[rev-vdW-DF2//r²SCAN+rVV10] clean (0001) facet of Ru, reaction Hf(OiPr)4 → Hf(OiPr)3* + OiPr* (Hf(OiPr)4 = tetraisopropoxohafnium), slab cell with a surface area of 1.57 nm² (remark: not checked against measurements): reaction energy (from the separated reactants to the adsorbed products, with the surface annealed) = -2.68 eV
[rev-vdW-DF2//r²SCAN+rVV10] amorphous SiO2 surface with an OH density of 4.1 nm⁻², reaction O-H* + HfCpCl3 → O-HfCl3* + CpH (HfCpCl3 = trichloro(cyclopentadienyl)hafnium) at a full inhibitor layer of (dimethylamino)trimethylsilane (bound by SiMe3(NMe2) + H* → SiC3H9* + C2H7N; 2.8 per nm²), slab cell with a surface area of 1.45 nm² (remark: not checked against measurements; one patch of a glass that a learned potential made; the slab has a lower form): reaction energy (from the separated reactants to the adsorbed products) = 1.75 eV, reaction energy (from the separated reactants to the separated products) = 0.58 eV
[optB88-vdW//rev-vdW-DF2] the reaction CCHCHCHCHC* → CHCHCHC* + CHC* on Mo(110) (remark: not checked against measurements): reaction energy (each species adsorbed separately) = -0.87 eV
[rev-vdW-DF2] CCO* → C2* + O* on Ir(111) (remark: not checked against measurements): reaction energy (each species adsorbed separately) = 1.43 eV
[HSE06-D3(BJ)//r²SCAN+rVV10] a-Si3N4 with 4.3 F/nm² and 4.3 NH/nm², reaction N-H* + MoCl5 → N-MoCl4* + HCl, slab cell with a surface area of 1.16 nm² (remark: not checked against measurements; its edge-sharing tetrahedra may be unusually reactive; one patch of a glass that a learned potential made; the slab has a lower form): reaction energy (from the separated reactants to the adsorbed products) = -1.17 eV, reaction energy (from the separated reactants to the separated products) = -0.73 eV, desorption energy of the gaseous product = 0.44 eV
[r²SCAN+rVV10] bare W(110), reaction benzotriazole → C6H4N3* + H* (by C-H scission), 1.13 nm² cell (remark: not checked against measurements): reaction energy (from the separated reactants to the adsorbed products) = -4.65 eV
[rev-vdW-DF2] C2H5* + O* → C2H4* + OH* on Rh(111) (remark: not checked against measurements): reaction energy (each species adsorbed separately) = -0.08 eV
[r²SCAN+rVV10] H-covered Si(001)-2×1, strained by +3.0% in its plane, reaction SiH2(g) + H* → SiH3* (insertion in a surface bond) at a surface Si atom, lateral cell area of 2.51 nm² (remark: not checked against measurements; a structure isn't fully relaxed): reaction energy (from the separated reactants to the product) = -2.98 eV
[RPBE//r²SCAN+rVV10] Cu(100) with a terrace F coverage of 1.0 nm⁻², etch step *CuF + *F → CuF2(g) (the Cu is an adatom, and takes F from the terrace), A = 1.01 nm² per surface cell (remark: not checked against measurements; the open-shell product is less sure): reaction energy (to the separated products) = 1.93 eV, desorption energy of the gaseous product = 2.19 eV
[optB88-vdW//rev-vdW-DF2] elementary step MoO(NH2)Cl4* → MoO(NH2)Cl3* + Cl* on β-Mo2N(001) (Mo/N termination) (remark: this method puts whole depositions too far uphill): reaction energy (each species adsorbed separately) = -2.50 eV
[RPBE//rev-vdW-DF2] the reaction CCHC* → CHC* + C* on Co(0001) (remark: not checked against measurements): reaction energy (each species adsorbed separately) = 0.26 eV